## Eu2Be3SiP2 (P3m1)
r2SCAN results
bulk modulus: 74 GPa

## CsInBiSb (Pc)
r²SCAN+rVV10 results
volume: 42.7 Å³/atom

## Na3I6Br (C2/m), no spin
r²SCAN+rVV10 results
formation energy: -0.90 eV/atom

## Fe3Co4Ge (Im-3m)
PBE results
volume: 11.7 Å³/atom

## Zr2Be3Zn (P63/mmc)
r2SCAN results
volume: 13.9 Å³/atom

## PbLa2ReO6 (C2), ISPIN = 1
r2SCAN results
theoretical band gap: 1.17 eV

## TlScP2S7 (C2)
r²SCAN+rVV10 results
formation energy: -0.79 eV/atom

## B2SeS (P2/m)
r²SCAN+rVV10 results
formation energy: -0.34 eV/atom

## NaNi2O4 (R-3m)
r²SCAN+U results
volume: 10.9 Å³/atom

## Ti2TaC2 (Cm)
r2SCAN results
density: 8.07 g/cm³
energy above competing phases: 10 meV/atom
cohesive energy: 7.38 eV/atom
states at Fermi level: 0.29 per eV per atom

## Li2Ni3F12 (P2), element: Li
r2SCAN results
energy above rivals once emptied of Li: 51 meV per atom

## Sr2NbMoO6 (P4/mmm)
r2SCAN results
density: 5.88 g/cm³
cohesive energy: 6.17 eV/atom
states at Fermi level: 0.116 per eV per atom

## IrCu3Al6 (P3m1)
r2SCAN results
volume: 14.9 Å³/atom

## LiLa(CN2)2 (P21/m)
HSE06 results
theoretical least direct gap: 4.37 eV

## LiCuNbO4 (C2/c)
r2SCAN results
volume: 11.4 Å³/atom

## Zn2FeCr3O8 (R-3m)
r²SCAN+U results
volume: 10.4 Å³/atom

## NbTeI (C2/m)
HSE06 results
theoretical band gap: 0.00 eV

## Lu3Ru9Ge2B4 (P6/mmm)
r2SCAN results
bulk modulus: 219 GPa

## KMgInAs2 (P3m1)
HSEsol results
volume: 26.8 Å³/atom

## LiBePO4 (P21/c)
r2SCAN results
formation energy: -2.69 eV/atom

## Y2Ge2O7 (C2/m)
PBE results
formation energy: -2.59 eV/atom

## CaAu2O4 (I41/a)
PBE results
net magnetic moment: 0.00 μB/atom

## Cu2SnBr6 (C2/m)
HSEsol results
formation energy: -0.60 eV/atom

## Ag3TeI (R3)
r2SCAN results
theoretical band gap: 1.22 eV